Simulation summary

| crystal | system | theory | remark | result |
|---|---|---|---|---|
| amorphous InGaZnO4 with a low mass density of 4.75 g cm⁻³ | H atom (neighbours Zn at 1.80 Å (which has 3 O), In at 1.95 Å (5 O), Zn at 2.07 Å (3 O); nearest O at 2.66 and 2.77 Å; H at 2.17 Å) at an O vacancy holding two H (charge +1; as two H on metals; the missing O was bonded to 1 In and 3 Zn; nearest metals Zn at 1.8 Å, In at 2.0 Å, Zn at 2.1 Å, Zn at 3.0 Å and Zn at 3.1 Å) | LAK on r2SCAN geometries | a learned potential made the glass; the structure isn't a minimum in HSE06; this form is never the stable one in HSE06 | isotropic ¹H hyperfine coupling 177 MHz; principal ¹H hyperfine value (smallest in size) 173 MHz; principal ¹H hyperfine value (middle in size) 175 MHz; principal ¹H hyperfine value (largest in size) 182 MHz |
| α-cristobalite SiO2(101) surface with 4.9 single silanol groups per nm² | C atom (in C3H8AlO2; bonded to H, O and 2 C) of the adsorbed product of the step O-AlMe(OiPr)* + H2O → O-Al(OH)(OiPr)* + CH4 (earlier: AlMe2(OiPr) monomer binds at O-H and loses Me as CH4), coverage = 0.61/nm2 | PBEsol ΔSCF on r2SCAN+rVV10 geometries | its lab check passed, but had no case like this; the product may have lower forms | core-level C 1s binding energy (from the vacuum level of the adsorbate-free surface, calibrated to one measured line) 291.74 eV |
| Mg_5 cluster on the clean α-Al2O3(0001) surface | unreacted adsorbed state | rev-vdW-DF2 | the same calculation in r2SCAN+rVV10 missed its lab check | energy of the heaped or upright form less the flat-lying form 0.40 eV |
| bare Mo(110) slab | reaction Mo(NtBu)2(NMe2)2 → Mo(NtBu)(NMe2)2* + NtBu* (Mo(NtBu)2(NMe2)2 = bis(tert-butylimido)bis(dimethylamido)molybdenum) at a full inhibitor layer of butanethiol (bound by BuSH → C4H9S* + ½ H2; 5.9 per nm²), simulation cell cross-section 1.54 nm² | rev-vdW-DF2//r2SCAN+rVV10 | not checked against measurements; a surface atom is drawn up, over an unknown barrier; the top may be a constrained point on the way into the layer | transition-state energy (relative to the separated reactants) 8.40 eV; shift of the transition-state energy by the inhibitor (inhibited less uninhibited surface, each at its best site) 12.60 eV |
| amorphous Si3N4 with 4.3 NH2 and 4.3 NH per nm² | bis(acetylacetonato)dioxomolybdenum adsorbed on a full inhibitor layer of acetic acid (bound by AcOH + NH2* → C2H3O2* + NH3; 4.3 per nm²), 1.16 nm² cell | transition-state theory on optB88-vdW//r2SCAN+rVV10 | not checked against measurements; one patch of a glass that a learned potential made; the slab has a lower form; with estimated vibrations | Arrhenius activation energy of molecular desorption (250 °C) 1.14 eV; log10 of the rate constant of molecular desorption in s⁻¹ (150 °C) 4.9; log10 of the rate constant of molecular desorption in s⁻¹ (250 °C) 7.5; log10 of the rate constant of molecular desorption in s⁻¹ (350 °C) 9.3 |
| bare Ru(0001) | C atom (bonded to 2 H and 2 C; one of 2 alike) of intact adsorbed BuNH2, coverage 0.99 per nm² | r2SCAN+rVV10 | - | shortest bond length C-H 1.10 Å; longest bond length C-H 1.11 Å; bond length C-C 1.52 Å; height above the adsorbate-free surface's top heavy atom 3.4 Å |
| bond scission in CH2CC* to give CH2* and C2* on the N-terminated ε-TaN(10-11) slab | - | harmonic transition-state theory on r2SCAN+rVV10//rev-vdW-DF2 | the same calculation in rev-vdW-DF2 missed its lab check on barriers | log10 of the forward rate constant in s⁻¹ (200 °C) -1.1; log10 of the forward rate constant in s⁻¹ (300 °C) 1.5; log10 of the forward rate constant in s⁻¹ (400 °C) 3.3; log10 of the backward rate constant in s⁻¹ (300 °C, per site at unit coverages) -0.5 |
| freestanding HfO2 membrane with (110) faces and 6 cation layers, derived from the tetragonal P42/nmc polymorph | Miller indices referred to a 3.6 × 3.6 × 5.2 Å cell, 1 HF adsorbed per 26 Å² surface cell on each side | LDA on r2SCAN+rVV10 geometries | not checked against measurements; it may have no barrier to the lower form; sensitive to the arrangement of H; only metastable | magnitude of the difference between its faces' vacuum levels 0.02 eV |
| the reaction AlH(CH3)2F* → Al(CH3)2F* + H* on Al-terminated RuAl(100) | - | r2SCAN+rVV10//rev-vdW-DF2 | the same calculation in rev-vdW-DF2 missed its lab check; only an estimate, as no saddle converged | activation barrier from the adsorbed reactant 0.85 eV |